Q: What does HSE06 hybrid DFT give for the (11-20) surface of Ni2Ag2In5Bi (space group P3m1) (6.8 Å film) (remark: doubtful: it includes the strain energy of another functional's geometry)?
A: The surface energy is 0.53 J/m2.

Q: What does HSE06 hybrid DFT give for the (112̄0) surface plane of Sc₃S₂ (space group R3̄m) (7.1 Å film) (remark: doubtful: it includes the strain energy of another functional's geometry)?
A: The surface energy is 1.18 J/m2.